First-principles data

| formula | symmetry | case | theory | remark | result |
|---|---|---|---|---|---|
| monoclinic gallium(III) oxide | - | pair made of a C-for-O substitution and a H interstitial defect, oxygen site having 3 gallium neighbours, mean distance 1.91 Å, excess of spin-up over spin-down worth 1 μB at charge +2 and 0 μB at charge +1, charge +1 relaxed to a metastable form | DD-r2SCAN + one-dimensional multiphonon theory with HSE06 coupling | it has rearranged away from the named sites; one charge is never the lowest (negative U); the host also self-traps holes; the repulsion is overstated; depends on where the coupling is taken; such values missed their lab check badly, and real capture can be far faster | hole-capture cross section of the +1 charge state at room temperature, direct multiphonon process 2.2e-22 cm² |
| 4H-silicon carbide | P6$_{3}$mc, No. 186 | pair made of a Ga-for-Si substitution and a Si-site vacancy, at two h-type Si lattice sites, spin moment 2 μB in the -1 charge state and 3 μB in the -2 charge state | r2SCAN + one-dimensional multiphonon theory with HSE06 coupling | the same atoms are lower as another defect; the spin is unsure; may be a broken-symmetry spin state; the pair isn't bound at some charges; other routes probably dominate; such values missed their lab check badly, and real capture can be far faster | hole-capture cross section of the -2 charge state at room temperature, direct multiphonon process 3.2e-20 cm² |
| zinc-blende InP | F-43m | Nb on In's site, net spin 1 μB at charge +1 and 2 μB at charge 0 | HSE06 + one-dimensional multiphonon theory | from an extrapolated curve; other routes probably dominate; such values missed their lab check badly, and real capture can be far faster | hole-capture cross section of the 0 charge state at room temperature, direct multiphonon process 1.1e-22 cm²; hole-capture cross section of the 0 charge state at 150 K, direct multiphonon process 5.8e-24 cm²; hole-capture cross section of the 0 charge state at 450 K, direct multiphonon process 9.2e-22 cm²; hole trapping coefficient at room temperature via direct multiphonon emission, trap charge state 0 prior to capture 1.6e-15 cm³/s; E$_{a}$ of the hole-capture cross-section σ$_{p}$(T) around 300 K (initial charge state q = 0) 0.13 eV |
| cubic indium(III) oxide | - | Ru-for-In substitution, 6-fold O-coordinated In site, mean distance 2.18 Å, total magnetic moment 2 μB for q = +1 and 1 μB for q = 0 | HISS + one-dimensional multiphonon theory with HSE06 coupling | the carrier changes its orbital on the way; a real capture probably passes through an excited state; the host also self-traps holes; from an extrapolated curve; other routes probably dominate; such values missed their lab check badly, and real capture can be far faster | hole-capture cross section of the 0 charge state at room temperature, direct multiphonon process 2.5e-24 cm² |
| alpha-aluminum oxide | R$\bar{3}$c, No. 167 | pair made of a C-for-Al substitution and an O-site vacancy, N↑ − N↓ equivalent to 0 μB at q = +1 and 1 μB at q = 0, higher-lying local minimum at q = 0 | r2SCAN + one-dimensional multiphonon theory with HSE06 coupling | one charge is never the lowest (negative U); from an extrapolated curve; other routes probably dominate; depends on where the coupling is taken; such values missed their lab check badly, and real capture can be far faster | electron-capture cross section of the +1 charge state at room temperature, direct multiphonon process 2.5e-18 cm² |
| beta-Si3N4 | P63/m | Hf on Si's site next to Mg on Si's site, net spin 1 μB at charge -1 and 0 μB at charge -2 | HISS + one-dimensional multiphonon theory with HSE06 coupling | from an extrapolated curve; other routes probably dominate; such values missed their lab check badly, and real capture can be far faster | hole-capture cross section of the -2 charge state at room temperature, direct multiphonon process 3.7e-16 cm² |
| cubic yttria | Ia$\bar{3}$, No. 206 | Hf-for-Y substitution, yttrium site having 6 oxygen neighbours, mean distance 2.28 Å, excess of spin-up over spin-down worth 0 μB at charge +1 and 1 μB at charge 0, charge +1 relaxed to a metastable form | HSE06 + one-dimensional multiphonon theory | from an extrapolated curve; such values missed their lab check badly, and real capture can be far faster | electron-capture cross section of the +1 charge state at room temperature, direct multiphonon process 1.5e-14 cm²; electron-capture cross section of the +1 charge state at 150 K, direct multiphonon process 4.3e-15 cm²; electron-capture cross section of the +1 charge state at 450 K, direct multiphonon process 2.7e-14 cm²; direct multiphonon rate coefficient for electron capture at room temperature into the defect with initial charge q = +1 2.4e-07 cm³/s; E$_{a}$ of the electron capture cross section around 300 K, defect initially in charge state +1 0.05 eV |
| gallium(III) nitride | - | pair made of a Fe-for-Ga substitution and a H interstitial defect, N↑ − N↓ equivalent to 5 μB at q = +1 and 4 μB at q = 0, higher-lying local minimum at q = 0 | DD-r2SCAN + one-dimensional multiphonon theory with HSE06 coupling | a lower electronic state was found; from an extrapolated curve; other routes probably dominate; such values missed their lab check badly, and real capture can be far faster | electron-capture cross section of the +1 charge state at room temperature, direct multiphonon process 9.2e-17 cm² |
| rutile titania | - | Co-for-Ti substitution, N↑ − N↓ equivalent to 1 μB at q = 0 and 2 μB at q = -1, higher-lying local minimum at q = -1 | HISS + one-dimensional multiphonon theory with HSE06 coupling | the same atoms are lower as another defect; a lower electronic state was found; depends on the cell's size; the host also self-traps holes; other routes probably dominate; depends on where the coupling is taken; such values missed their lab check badly, and real capture can be far faster | hole-capture cross section of the -1 charge state at room temperature, direct multiphonon process 3e-19 cm² |
| rutile stannic oxide | P4$_{2}$/mnm, No. 136 | Ca-for-Sn substitution, net magnetization 1 μB (q = -1), 0 μB (q = -2) | HISS + one-dimensional multiphonon theory with HSE06 coupling | from an extrapolated curve; near or past the s-wave limit, so it only shows fast capture; such values missed their lab check badly, and real capture can be far faster | hole-capture cross section of the -2 charge state at room temperature, direct multiphonon process 6.5e-13 cm² |
| silicon | - | Pt interstitial defect, net magnetization 1 μB (q = +1), 0 μB (q = 0) | r2SCAN + one-dimensional multiphonon theory with HSE06 coupling | one charge would lose its carrier to a band; depends on the cell's size; from an extrapolated curve; such values missed their lab check badly, and real capture can be far faster | hole-capture cross section of the 0 charge state at room temperature, direct multiphonon process 4.9e-16 cm² |
| magnesia | - | Ni-for-Mg substitution, net magnetization 1 μB (q = +1), 2 μB (q = 0) | HISS + one-dimensional multiphonon theory with HSE06 coupling | the carrier changes its orbital on the way; from an extrapolated curve; other routes probably dominate; such values missed their lab check badly, and real capture can be far faster | hole-capture cross section of the 0 charge state at room temperature, direct multiphonon process 7e-19 cm² |